Calculations on Ni2Mn3O8 in C2/m, monoclinic with r²SCAN+U yield a modulus of rigidity (G) of 80.8 GPa, a Young's modulus E of 207 GPa, a Poisson ratio of 0.28, a crystallographic density D_x of 5.26 g/cc, a bulk modulus of 146 GPa and a universal anisotropic index of 1.2.
With r2SCAN meta-GGA, we obtain for ZrPtCu4 in F-43m, cubic a modulus of rigidity (G) of 75.5 GPa, a Young's modulus E of 199 GPa, a Poisson ratio of 0.32, a crystallographic density D_x of 11.2 g/cc, a bulk modulus of 184 GPa and a universal anisotropic index of 0.02.
Calculations on K2PtBr4 in P4/mmm with r²SCAN+rVV10 yield a modulus of rigidity (G) of 8.7 GPa, a Young's modulus E of 22.0 GPa, a Poisson ratio of 0.26, a crystallographic density D_x of 4.33 g/cc, a bulk modulus of 15.1 GPa and a universal anisotropic index of 0.48.
Calculations on TmCuS2 in Pnma, orthorhombic with r2SCAN meta-GGA yield a modulus of rigidity (G) of 36.3 GPa, a Young's modulus E of 94.9 GPa, a Poisson ratio of 0.31, a crystallographic density D_x of 6.17 g/cc, a bulk modulus of 81.1 GPa and a universal anisotropic index of 0.25.
Calculations on Zn7Mo6O24 in P-1 with r²SCAN+U yield a modulus of rigidity (G) of 21.9 GPa, a Young's modulus E of 57.2 GPa, a Poisson ratio of 0.30, a crystallographic density D_x of 4.61 g/cc, a bulk modulus of 39.0 GPa and a universal anisotropic index of 1.9.
Calculations on YMgCu4 in F-43m with r2SCAN meta-GGA yield a modulus of rigidity (G) of 49.2 GPa, a Young's modulus E of 127 GPa, a Poisson ratio of 0.29, a crystallographic density D_x of 6.62 g/cc, a bulk modulus of 103 GPa and a universal anisotropic index of 0.16.
With r2SCAN meta-GGA, we obtain for MgAgAu2 in I-4m2, tetragonal a modulus of rigidity (G) of 33.5 GPa, a Young's modulus E of 91.5 GPa, a Poisson ratio of 0.37, a crystallographic density D_x of 12.6 g/cc, a bulk modulus of 114 GPa and a universal anisotropic index of 0.91.
Calculations on Cu2InGaTe2Se2 in C2, monoclinic with r²SCAN+rVV10 yield a modulus of rigidity (G) of 25.1 GPa, a Young's modulus E of 66.2 GPa, a Poisson ratio of 0.32, a crystallographic density D_x of 5.89 g/cc, a bulk modulus of 60.5 GPa and a universal anisotropic index of 0.81.
With r2SCAN meta-GGA, we obtain for SnGe2O6 in C2/c, monoclinic a modulus of rigidity (G) of 50.3 GPa, a Young's modulus E of 124 GPa, a Poisson ratio of 0.23, a crystallographic density D_x of 5.00 g/cc, a bulk modulus of 76.9 GPa and a universal anisotropic index of 0.29.
With r2SCAN meta-GGA, we obtain for ZrVGe in I4/mmm, tetragonal a modulus of rigidity (G) of 85.4 GPa, a Young's modulus E of 211 GPa, a Poisson ratio of 0.24, a crystallographic density D_x of 6.94 g/cc, a bulk modulus of 132 GPa and a universal anisotropic index of 1.3.
Calculations on SrC6 in P63/mmc with r2SCAN meta-GGA yield a modulus of rigidity (G) of 97.4 GPa, a Young's modulus E of 239 GPa, a Poisson ratio of 0.23, a crystallographic density D_x of 3.33 g/cc, a bulk modulus of 92.3 GPa and a universal anisotropic index of 17.
Calculations on LaMnSi in P4/nmm, tetragonal with r2SCAN meta-GGA yield a modulus of rigidity (G) of 40.7 GPa, a Young's modulus E of 99.8 GPa, a Poisson ratio of 0.23, a crystallographic density D_x of 5.54 g/cc, a bulk modulus of 58.7 GPa and a universal anisotropic index of 0.70.
With r2SCAN meta-GGA, we obtain for MnPt3Cu in Cmcm, orthorhombic a modulus of rigidity (G) of 79.6 GPa, a Young's modulus E of 212 GPa, a Poisson ratio of 0.33, a crystallographic density D_x of 16.4 g/cc, a bulk modulus of 207 GPa and a universal anisotropic index of 0.71.
With r2SCAN meta-GGA, we obtain for Y2ScAlO6 in P2_1/c, monoclinic a modulus of rigidity (G) of 105 GPa, a Young's modulus E of 267 GPa, a Poisson ratio of 0.27, a crystallographic density D_x of 5.12 g/cc, a bulk modulus of 196 GPa and a universal anisotropic index of 0.17.
With r2SCAN meta-GGA, we obtain for Rh5GaAl2 in Pbam, orthorhombic a modulus of rigidity (G) of 101 GPa, a Young's modulus E of 263 GPa, a Poisson ratio of 0.30, a crystallographic density D_x of 9.77 g/cc, a bulk modulus of 222 GPa and a universal anisotropic index of 0.16.
With r2SCAN meta-GGA, we obtain for Ca2Y2Pt3 in R-3m, rhombohedral a modulus of rigidity (G) of 31.6 GPa, a Young's modulus E of 82.6 GPa, a Poisson ratio of 0.31, a crystallographic density D_x of 8.45 g/cc, a bulk modulus of 70.6 GPa and a universal anisotropic index of 0.48.